DFT results

According to GGA-PBEsol, Fe2PdNiB2 (space group No. 8) (+4.5% shear deformation between [100] and [010]) has an average distance from each atom to its closest neighbor of 2.094 Å, a shortest center-to-vertex distance in the Ni coordination polyhedron of 2.058 Å and a maximum first-shell bond length around nickel of 2.141 Å.
At the GGA-PBEsol level, hcp cobalt (ε_biax = +1.6% in the (0001) plane, all other strains zero) shows an average distance from each atom to its closest neighbor of 2.452 Å, a shortest center-to-vertex distance in the Co coordination polyhedron of 2.452 Å and a maximum first-shell bond length around cobalt of 2.494 Å.
At the r²SCAN level, TaTiRu2Co2 (space group Imm2) (-4.5% biaxial strain in the (010) plane, other dimensions held) shows an average distance from each atom to its closest neighbor of 2.437 Å, a shortest center-to-vertex distance in the Ru coordination polyhedron of 2.350 Å and a maximum first-shell bond length around ruthenium of 2.824 Å.
At the GGA-PBE level, a sheet of NbPtS4 (+4.8% biaxial strain in its plane) shows an average distance from each atom to its closest neighbor of 2.455 Å, a vertical height h between the lowest and highest atoms of 2.648 Å, a shortest center-to-vertex distance in the Nb coordination polyhedron of 2.482 Å and a maximum first-shell bond length around niobium of 2.527 Å.
At the r²SCAN level, Ti6AlSiC4 (space group No. 187) (ε_biax = +3% in the (0001) plane, all other strains zero) shows an average distance from each atom to its closest neighbor of 2.254 Å, a shortest center-to-vertex distance in the Si coordination polyhedron of 2.743 Å and a maximum first-shell bond length around silicon of 2.743 Å.
At the GGA-PBEsol level, Sn2SSe (space group Pmm2) (-1.5% uniaxial strain along [010], other dimensions held) shows an average distance from each atom to its closest neighbor of 2.844 Å, a shortest center-to-vertex distance in the S coordination polyhedron of 2.802 Å and a maximum first-shell bond length around sulfur of 3.078 Å.
According to GGA-PBEsol, SrCaHfSnO6 (space group No. 216) (with the lattice vectors of BaCaHfSnO6) has an average distance from each atom to its closest neighbor of 2.216 Å and an average distance from the Sr site to its 12 nearest neighbors of 2.895 Å.
According to GGA-PBE, double perovskite Ba2LiOsO6 (ε_biax = +1.5% in the (111) plane, all other strains zero) has an average distance from each atom to its closest neighbor of 2.147 Å, a shortest center-to-vertex distance in the O coordination polyhedron of 1.918 Å and a maximum first-shell bond length around oxygen of 1.918 Å.